scalar-relativistic MP2 gives an isolated neutral C–Ca atom pair (lowest potential curve found, separated-atom asymptote set to zero) (remark: not checked against measurements) an interaction energy at a separation of 0.8 Å of 67.33 eV, an interaction energy at a separation of 0.9 Å of 38.88 eV, an interaction energy at a separation of 1 Å of 22.89 eV, an interaction energy at a separation of 1.1 Å of 13.88 eV, an interaction energy at a separation of 1.2 Å of 8.668 eV and an interaction energy at a separation of 1.3 Å of 5.475 eV.
scalar-relativistic MP2 predicts that an isolated pair of neutral Cu and Tc atoms (lowest electronic state found, relative to the separate atoms) (remark: not checked against measurements) has an interaction energy at a separation of 0.7 Å of 563.6 eV, an interaction energy at a separation of 0.8 Å of 323.6 eV, an interaction energy at a separation of 1.3 Å of 28.71 eV, an interaction energy at a separation of 1.4 Å of 17.95 eV, an interaction energy at a separation of 1.6 Å of 6.994 eV and an interaction energy at a separation of 1.8 Å of 1.788 eV.
scalar-relativistic MP2 predicts that an isolated neutral Rh–Ta atom pair (lowest potential curve found, separated-atom asymptote set to zero) (remark: not checked against measurements; lacks spin-orbit coupling, which matters here) has an interaction energy at a separation of 1.2 Å of 74.55 eV and an interaction energy at a separation of 1.3 Å of 42.01 eV.
scalar-relativistic LDA gives an isolated neutral Kr–Cs atom pair (lowest potential curve found, separated-atom asymptote set to zero) (remark: not checked against measurements) an interaction energy at a separation of 3.5 Å of -0.024 eV and an interaction energy at a separation of 3.75 Å of -0.045 eV.
scalar-relativistic LDA predicts that an isolated neutral Na–Os atom pair (lowest potential curve found, separated-atom asymptote set to zero) (remark: not checked against measurements) has an interaction energy at a separation of 0.6 Å of 662.5 eV, an interaction energy at a separation of 0.7 Å of 382.8 eV and an interaction energy at a separation of 0.8 Å of 234.2 eV.
scalar-relativistic MP2 predicts that an isolated pair of neutral Ni and Pb atoms (lowest electronic state found, relative to the separate atoms) (remark: not checked against measurements) has an interaction energy at a separation of 0.8 Å of 492.0 eV and an interaction energy at a separation of 0.9 Å of 304.0 eV.
scalar-relativistic ωB97M-V gives an isolated neutral P–Ru atom pair (lowest potential curve found, separated-atom asymptote set to zero) (remark: not checked against measurements) an interaction energy at a separation of 1.8 Å of -2.305 eV and an interaction energy at a separation of 2 Å of -2.981 eV.
scalar-relativistic ωB97M-V predicts that an isolated neutral Si–Ru atom pair (lowest potential curve found, separated-atom asymptote set to zero) (remark: not checked against measurements) has an interaction energy at a separation of 1.1 Å of 58.82 eV, an interaction energy at a separation of 1.2 Å of 34.99 eV, an interaction energy at a separation of 1.3 Å of 20.23 eV, an interaction energy at a separation of 1.4 Å of 10.95 eV, an interaction energy at a separation of 1.5 Å of 5.064 eV and an interaction energy at a separation of 1.6 Å of 1.341 eV.
scalar-relativistic PBE0 gives an isolated pair of neutral S and Cs atoms (lowest electronic state found, relative to the separate atoms) (remark: not checked against measurements) an interaction energy at a separation of 0.6 Å of 927.8 eV, an interaction energy at a separation of 0.7 Å of 561.6 eV, an interaction energy at a separation of 0.8 Å of 360.7 eV, an interaction energy at a separation of 0.9 Å of 244.4 eV, an interaction energy at a separation of 1 Å of 168.4 eV and an interaction energy at a separation of 1.1 Å of 116.3 eV.
scalar-relativistic CCSD(T) gives an isolated neutral S–Sr atom pair (lowest potential curve found, separated-atom asymptote set to zero) (remark: not checked against measurements) an interaction energy at a separation of 1.8 Å of 3.290 eV, an interaction energy at a separation of 2 Å of -0.713 eV and an interaction energy at a separation of 2.2 Å of -2.513 eV.
scalar-relativistic r²SCAN predicts that an isolated neutral Cr–Xe atom pair (lowest potential curve found, separated-atom asymptote set to zero) (remark: not checked against measurements) has an interaction energy at a separation of 1.3 Å of 54.55 eV, an interaction energy at a separation of 1.4 Å of 37.23 eV, an interaction energy at a separation of 1.5 Å of 25.67 eV, an interaction energy at a separation of 1.6 Å of 17.84 eV, an interaction energy at a separation of 1.8 Å of 8.810 eV and an interaction energy at a separation of 2 Å of 4.271 eV.
scalar-relativistic LDA predicts that an isolated system of two neutral palladium atoms (lowest potential curve found, separated-atom asymptote set to zero) (remark: not checked against measurements) has an interaction energy at a separation of 0.8 Å of 566.1 eV, an interaction energy at a separation of 0.9 Å of 338.2 eV, an interaction energy at a separation of 1 Å of 209.8 eV, an interaction energy at a separation of 1.1 Å of 133.6 eV, an interaction energy at a separation of 1.2 Å of 85.05 eV and an interaction energy at a separation of 1.3 Å of 53.62 eV.
scalar-relativistic PBE0 gives an isolated neutral As–Re atom pair (lowest potential curve found, separated-atom asymptote set to zero) (remark: not checked against measurements) an interaction energy at a separation of 0.35 Å of 8501.4 eV, an interaction energy at a separation of 0.4 Å of 5788.2 eV, an interaction energy at a separation of 0.45 Å of 4076.2 eV, an interaction energy at a separation of 0.5 Å of 2927.8 eV, an interaction energy at a separation of 0.6 Å of 1531.7 eV and an interaction energy at a separation of 0.7 Å of 844.1 eV.
scalar-relativistic CCSD(T) predicts that an isolated neutral Ar–Kr atom pair (lowest potential curve found, separated-atom asymptote set to zero) (remark: the same calculation in r2SCAN missed its lab check on noble gases' repulsion below 80 eV) has an interaction energy at a separation of 0.4 Å of 2360.1 eV, an interaction energy at a separation of 0.45 Å of 1720.4 eV, an interaction energy at a separation of 0.5 Å of 1249.0 eV, an interaction energy at a separation of 0.6 Å of 711.9 eV, an interaction energy at a separation of 0.7 Å of 446.0 eV and an interaction energy at a separation of 0.8 Å of 296.2 eV.
scalar-relativistic CCSD(T) predicts that an isolated pair of neutral Mo and Pb atoms (lowest electronic state found, relative to the separate atoms) (remark: not checked against measurements; lacks spin-orbit coupling, which matters here) has an interaction energy at a separation of 1.1 Å of 191.5 eV, an interaction energy at a separation of 1.2 Å of 127.6 eV, an interaction energy at a separation of 1.3 Å of 85.98 eV, an interaction energy at a separation of 1.4 Å of 58.30 eV, an interaction energy at a separation of 1.5 Å of 39.29 eV and an interaction energy at a separation of 1.6 Å of 26.18 eV.
scalar-relativistic ωB97M-V gives an isolated neutral Li–Tl atom pair (lowest potential curve found, separated-atom asymptote set to zero) (remark: not checked against measurements; lacks spin-orbit coupling, which matters here) an interaction energy at a separation of 0.7 Å of 150.6 eV, an interaction energy at a separation of 0.8 Å of 95.77 eV, an interaction energy at a separation of 0.9 Å of 61.71 eV, an interaction energy at a separation of 1 Å of 40.35 eV, an interaction energy at a separation of 1.1 Å of 26.86 eV and an interaction energy at a separation of 1.2 Å of 18.17 eV.
scalar-relativistic ωB97M-V gives an isolated pair of neutral F and Ta atoms (lowest electronic state found, relative to the separate atoms) (remark: not checked against measurements) an interaction energy at a separation of 0.5 Å of 952.3 eV, an interaction energy at a separation of 0.6 Å of 516.9 eV and an interaction energy at a separation of 0.7 Å of 286.7 eV.
scalar-relativistic CCSD(T) predicts that an isolated neutral C–Cr atom pair (lowest potential curve found, separated-atom asymptote set to zero) (remark: not checked against measurements) has an interaction energy at a separation of 1.4 Å of -1.861 eV.
scalar-relativistic MP2 predicts that an isolated neutral Xe–Ir atom pair (lowest potential curve found, separated-atom asymptote set to zero) (remark: not checked against measurements) has an interaction energy at a separation of 0.45 Å of 6134.5 eV, an interaction energy at a separation of 0.5 Å of 4428.3 eV, an interaction energy at a separation of 0.6 Å of 2475.8 eV, an interaction energy at a separation of 0.7 Å of 1432.5 eV, an interaction energy at a separation of 0.8 Å of 856.3 eV and an interaction energy at a separation of 0.9 Å of 533.0 eV.
scalar-relativistic LDA gives an isolated neutral C–I atom pair (lowest potential curve found, separated-atom asymptote set to zero) (remark: not checked against measurements) an interaction energy at a separation of 0.2 Å of 6037.3 eV, an interaction energy at a separation of 0.25 Å of 3748.2 eV, an interaction energy at a separation of 0.3 Å of 2465.8 eV, an interaction energy at a separation of 0.35 Å of 1713.7 eV, an interaction energy at a separation of 0.4 Å of 1242.0 eV and an interaction energy at a separation of 0.45 Å of 919.7 eV.
scalar-relativistic ωB97M-V predicts that an isolated neutral Ar–Te atom pair (lowest potential curve found, separated-atom asymptote set to zero) (remark: not checked against measurements) has an interaction energy at a separation of 0.25 Å of 9716.2 eV, an interaction energy at a separation of 0.3 Å of 6449.9 eV, an interaction energy at a separation of 0.35 Å of 4355.8 eV, an interaction energy at a separation of 0.4 Å of 3062.2 eV, an interaction energy at a separation of 0.45 Å of 2229.7 eV and an interaction energy at a separation of 0.5 Å of 1674.9 eV.
scalar-relativistic LDA gives an isolated neutral He–Te atom pair (lowest potential curve found, separated-atom asymptote set to zero) (remark: not checked against measurements) an interaction energy at a separation of 2.4 Å of 0.178 eV, an interaction energy at a separation of 2.6 Å of 0.064 eV, an interaction energy at a separation of 2.8 Å of 0.012 eV and an interaction energy at a separation of 3 Å of -0.010 eV.
scalar-relativistic CCSD(T) gives an isolated neutral Be–Br atom pair (lowest potential curve found, separated-atom asymptote set to zero) (remark: not checked against measurements) an interaction energy at a separation of 1.4 Å of 2.477 eV, an interaction energy at a separation of 1.5 Å of -0.025 eV and an interaction energy at a separation of 1.6 Å of -1.584 eV.
scalar-relativistic r²SCAN gives an isolated neutral Ne–Al atom pair (lowest potential curve found, separated-atom asymptote set to zero) (remark: not checked against measurements; the basis may hold a barely bound electron too tightly) an interaction energy at a separation of 0.125 Å of 6872.8 eV.
scalar-relativistic LDA predicts that an isolated neutral Sc–Pb atom pair (lowest potential curve found, separated-atom asymptote set to zero) (remark: not checked against measurements; lacks spin-orbit coupling, which matters here) has an interaction energy at a separation of 1 Å of 187.6 eV, an interaction energy at a separation of 1.1 Å of 125.1 eV, an interaction energy at a separation of 1.2 Å of 84.45 eV, an interaction energy at a separation of 1.3 Å of 56.92 eV, an interaction energy at a separation of 1.4 Å of 38.26 eV and an interaction energy at a separation of 1.5 Å of 25.11 eV.
scalar-relativistic r²SCAN gives an isolated neutral Ni–Hf atom pair (lowest potential curve found, separated-atom asymptote set to zero) (remark: not checked against measurements; lacks spin-orbit coupling, which matters here) an interaction energy at a separation of 1 Å of 128.7 eV, an interaction energy at a separation of 1.1 Å of 75.72 eV, an interaction energy at a separation of 1.2 Å of 44.01 eV, an interaction energy at a separation of 1.3 Å of 24.95 eV, an interaction energy at a separation of 1.4 Å of 13.56 eV and an interaction energy at a separation of 1.5 Å of 6.576 eV.
scalar-relativistic LDA predicts that an isolated pair of neutral Ca and Br atoms (lowest electronic state found, relative to the separate atoms) (remark: not checked against measurements) has an interaction energy at a separation of 2 Å of -1.875 eV and an interaction energy at a separation of 2.2 Å of -3.653 eV.
scalar-relativistic r²SCAN gives an isolated neutral C–Re atom pair (lowest potential curve found, separated-atom asymptote set to zero) (remark: not checked against measurements; lacks spin-orbit coupling, which matters here) an interaction energy at a separation of 1.4 Å of -2.826 eV and an interaction energy at a separation of 1.5 Å of -4.962 eV.
scalar-relativistic Hartree-Fock predicts that an isolated neutral Ca–Rb atom pair (lowest potential curve found, separated-atom asymptote set to zero) (remark: not checked against measurements) has an interaction energy at a separation of 2 Å of 7.896 eV, an interaction energy at a separation of 2.2 Å of 5.093 eV, an interaction energy at a separation of 2.4 Å of 3.438 eV, an interaction energy at a separation of 2.6 Å of 2.440 eV, an interaction energy at a separation of 2.8 Å of 1.783 eV and an interaction energy at a separation of 3 Å of 1.323 eV.
scalar-relativistic CCSD(T) predicts that an isolated neutral B–F atom pair (lowest potential curve found, separated-atom asymptote set to zero) (remark: not checked against measurements) has an interaction energy at a separation of 0.05 Å of 9367.5 eV, an interaction energy at a separation of 0.07 Å of 6008.7 eV, an interaction energy at a separation of 0.1 Å of 3615.8 eV, an interaction energy at a separation of 0.125 Å of 2554.0 eV, an interaction energy at a separation of 0.15 Å of 1878.1 eV and an interaction energy at a separation of 0.2 Å of 1102.0 eV.
scalar-relativistic MP2 gives an isolated neutral He–Ag atom pair (lowest potential curve found, separated-atom asymptote set to zero) (remark: not checked against measurements) an interaction energy at a separation of 0.7 Å of 70.69 eV, an interaction energy at a separation of 0.8 Å of 43.81 eV, an interaction energy at a separation of 0.9 Å of 27.54 eV, an interaction energy at a separation of 1 Å of 17.39 eV, an interaction energy at a separation of 1.1 Å of 11.04 eV and an interaction energy at a separation of 1.2 Å of 7.105 eV.
scalar-relativistic r²SCAN gives an isolated neutral Sn–Hg atom pair (lowest potential curve found, separated-atom asymptote set to zero) (remark: not checked against measurements) an interaction energy at a separation of 1.5 Å of 39.21 eV, an interaction energy at a separation of 1.6 Å of 25.35 eV, an interaction energy at a separation of 1.8 Å of 10.30 eV, an interaction energy at a separation of 2 Å of 3.777 eV, an interaction energy at a separation of 2.2 Å of 0.984 eV and an interaction energy at a separation of 2.4 Å of -0.145 eV.